Calculated properties

| Formula | Case | Theory | Remark | Cu-O distance in the transition state (breaking bond) [Å] | Magnitude of the transition state's imaginary frequency (rigid slab) [cm-1] | Net Bader charge on the adsorbate in the transition state [e] | Zero-point correction to the forward barrier [eV] |
|---|---|---|---|---|---|---|---|
| reaction Cu(P(CH3)3)(acac)* → Cu(P(CH3)3)* + acac* on Cu(111) | acac: acetylacetonate | rev-vdW-DF2 | - | 2.34 | 44 | -0.24 | -0.02 |
| reaction Cu(hfac)2* → Cu(hfac)* + hfac* on Al-terminated θ-CuAl2(001) precovered with 2.7 C2H5 per nm² | 1.83 nm² cell, hfac: hexafluoroacetylacetonate | rev-vdW-DF2 | the surface itself rearranges; DFT didn't follow the whole path | 2.65 | 48 | -5.36 | -0.02 |